With r2SCAN molecular dynamics, we obtain for the N primary knock-on atom (PKA) in Si3N4 (β-Si3N4 structure, on a threefold axis, bonded to 3 Si, 182-atom cell at 0 K, kicked along [-0.01 0.26 -0.26 -1], 64° from pointing at a bonded neighbour, on a line that passes 1.5 Å from the N atom 2.4 Å ahead) a peak kinetic energy of any non-PKA atom (11.9 eV recoil) of 1.3 eV, a peak kinetic energy of any non-PKA atom (14.3 eV recoil) of 1.6 eV, a peak kinetic energy of any non-PKA atom (15.7 eV recoil) of 1.9 eV and a peak kinetic energy of any non-PKA atom (17.2 eV recoil) of 1.4 eV. Calculations on the N primary knock-on atom (PKA) in aluminum nitride (AlN) in P6_3mc (wurtzite structure, bonded to 4 Al, 192-atom cell at 0 K, kicked about 3° off [000-1], 3° from pointing at a bonded neighbour, on a line that passes 0.1 Å from the Al atom 1.9 Å ahead) with r2SCAN molecular dynamics yield a peak kinetic energy of any non-PKA atom (106 eV recoil) of 80.9 eV, a peak kinetic energy of any non-PKA atom (117 eV recoil) of 89.9 eV and a peak kinetic energy of any non-PKA atom (128 eV recoil) of 99.0 eV. With r2SCAN molecular dynamics, we obtain for the Hf primary knock-on atom (PKA) in hafnium oxide (HfO2) (monoclinic baddeleyite structure, axes a < b < c, β = 99°, bonded to 7 O, 192-atom cell at 0 K, kicked along [1 0.27 -0.19], 39° from pointing at a bonded neighbour, on a line that passes 0.9 Å from the O atom 4.3 Å ahead) a peak kinetic energy of any non-PKA atom (9.95 eV recoil) of 0.6 eV, a peak kinetic energy of any non-PKA atom (14.3 eV recoil) of 0.8 eV, a peak kinetic energy of any non-PKA atom (17.2 eV recoil) of 0.9 eV, a peak kinetic energy of any non-PKA atom (20.6 eV recoil) of 1.2 eV, a peak kinetic energy of any non-PKA atom (24.8 eV recoil) of 1.4 eV and a peak kinetic energy of any non-PKA atom (29.7 eV recoil) of 1.8 eV. With r2SCAN molecular dynamics, we obtain for the O primary knock-on atom (PKA) in SiO2 (α-quartz structure, bonded to 2 Si, 180-atom cell at 0 K, kicked along [-0.37 -0.63 1 -0.83], 23° from pointing at a bonded neighbour, on a line that passes 0.6 Å from the Si atom 1.5 Å ahead) a peak kinetic energy of any non-PKA atom (11.9 eV recoil) of 5.2 eV, a peak kinetic energy of any non-PKA atom (14.3 eV recoil) of 6.4 eV, a peak kinetic energy of any non-PKA atom (17.2 eV recoil) of 7.6 eV, a peak kinetic energy of any non-PKA atom (20.6 eV recoil) of 9.3 eV, a peak kinetic energy of any non-PKA atom (24.8 eV recoil) of 11.2 eV and a peak kinetic energy of any non-PKA atom (29.7 eV recoil) of 13.4 eV. Calculations on the Ge primary knock-on atom (PKA) in Ge in Fd-3m (bonded to 4 Ge, 144-atom cell at 0 K, kicked along [-1 -0.52 -0.09], 43° from pointing at a bonded neighbour, on a line that passes 1.2 Å from the Ge atom 3.8 Å ahead) with r2SCAN molecular dynamics yield a peak kinetic energy of any non-PKA atom (17.2 eV recoil) of 3.1 eV. With r2SCAN molecular dynamics, we obtain for a recoiling Mg atom in MgO in Fm-3m (bonded to 6 O, 184-atom cell at 0 K, kicked along [0.39 -0.47 -1], 32° from pointing at a bonded neighbour, on a line that passes 1.1 Å from the O atom 1.8 Å ahead) a peak kinetic energy of any non-PKA atom (11.9 eV recoil) of 2.3 eV, a peak kinetic energy of any non-PKA atom (14.3 eV recoil) of 2.7 eV, a peak kinetic energy of any non-PKA atom (17.2 eV recoil) of 3.3 eV, a peak kinetic energy of any non-PKA atom (20.6 eV recoil) of 3.9 eV, a peak kinetic energy of any non-PKA atom (24.8 eV recoil) of 4.5 eV and a peak kinetic energy of any non-PKA atom (29.7 eV recoil) of 5.2 eV. Calculations on the As primary knock-on atom (PKA) in gallium arsenide (GaAs) in F-43m (bonded to 4 Ga, 144-atom cell at 0 K, kicked about 3° off [110], 33° from pointing at a bonded neighbour, on a line that passes 0.2 Å from the As atom 4.0 Å ahead) with r2SCAN molecular dynamics yield a peak kinetic energy of any non-PKA atom (6.91 eV recoil) of 2.1 eV, a peak kinetic energy of any non-PKA atom (8.29 eV recoil) of 2.4 eV, a peak kinetic energy of any non-PKA atom (9.95 eV recoil) of 2.8 eV, a peak kinetic energy of any non-PKA atom (11.9 eV recoil) of 3.3 eV, a peak kinetic energy of any non-PKA atom (14.3 eV recoil) of 3.8 eV and a peak kinetic energy of any non-PKA atom (17.2 eV recoil) of 4.4 eV. With r2SCAN molecular dynamics, we obtain for a recoiling C atom in SiC in F-43m (bonded to 4 Si, 184-atom cell at 0 K, kicked about 3° off [111], 68° from pointing at a bonded neighbour, on a line that passes 1.6 Å from the Si atom 3.2 Å ahead) a peak kinetic energy of any non-PKA atom (24.8 eV recoil) of 1.6 eV.